Computed values

formula & theory & remark & activation barrier from the adsorbed reactant [eV] & energy of the transition state relative to the gas-phase reactant [eV] \\
\hline
F-transfer step from adsorbed BF₃ to the Ir(100) surface, BF₃* → BF₂* + F* & r2SCAN+rVV10//rev-vdW-DF2 & the same calculation in rev-vdW-DF2 missed its lab check & 0.59 & 0.28 \\